[r2SCAN] Sc6PTe3Se2 (C2/m), Mo substituting for Sc (site 2 of 2), 1 in 18 (remark: doubtful: the result may have an error that comes from the set-up or the analysis): mean dopant–neighbour distance over the 6 closest atoms = 2.772 angstrom
[r2SCAN] NbTi2Zr3N6 (P3m1), substitutional Sb on the Nb site, 1 in 4 (remark: doubtful: the cells may differ in a second way, such as a distortion that only some of them made, so their differences needn't come from the stated change): mean dopant–neighbour distance over the 6 closest atoms = 2.242 angstrom
[rVV10] 4Hb-TaSe2 (P63/mmc), Ti substituting for Ta (site 2 of 2), 1 in 12: mean dopant–neighbour distance over the 6 closest atoms = 2.623 angstrom
[r2SCAN] FeLa2LiO6 (R-3), substitutional Cd on the Fe site, 1 in 4 (remark: not the ground state; doubtful): mean dopant–neighbour distance over the 6 closest atoms = 2.056 angstrom
[r2SCAN] SrRu2O6 (P-31m), Mg substituting for Sr, 12.5% Mg (remark: doubtful: the result may have an error that comes from the set-up or the analysis): mean dopant–neighbour distance over the 6 closest atoms = 2.353 angstrom
[r2SCAN] NbTi7N8 (R-3m), substitutional Bi on the Ti site (site 1 of 4), 14.3% Bi: mean dopant–neighbour distance over the 6 closest atoms = 2.914 angstrom, atomic volume change ΔΩ/Ω0 = 12.88 %
[r2SCAN] trirutile-type Bi2MgO6, substitutional Hf on the Bi site, 1 in 8 (remark: doubtful): mean dopant–neighbour distance over the 6 closest atoms = 2.086 angstrom
[r2SCAN] ordered PbSe0.5Te0.5 (Pm), substitutional Sb on the Te site (site 3 of 3), 1 in 6 (remark: doubtful: the cells may differ in a second way, such as a distortion that only some of them made, so their differences needn't come from the stated change): mean dopant–neighbour distance over the 6 closest atoms = 3.147 angstrom, atomic volume change ΔΩ/Ω0 = -1.696 %
[r2SCAN] Ta3MoN2 (P3m1), P substituting for N (next to 6 Ta), 1 in 8: mean dopant–neighbour distance over the 6 closest atoms = 2.323 angstrom
[r2SCAN] AlCa2O4 (I4/mmm), substitutional Cd on the Al site, 1 in 5: mean dopant–neighbour distance over the 6 closest atoms = 2.146 angstrom, atomic volume change ΔΩ/Ω0 = 4.095 %
[r2SCAN] lithium niobite (P63/mmc), substitutional Mn on the Li site, 25% Mn: mean dopant–neighbour distance over the 6 closest atoms = 2.594 angstrom, atomic volume change ΔΩ/Ω0 = 6.757 %
[r2SCAN] δ-molybdenum mononitride (P63mc), substitutional Al on the Mo site (site 1 of 2), 1 in 16 (remark: doubtful: a reported test of magnetic order or of stability may not show what is said of it): mean dopant–neighbour distance over the 6 closest atoms = 2.072 angstrom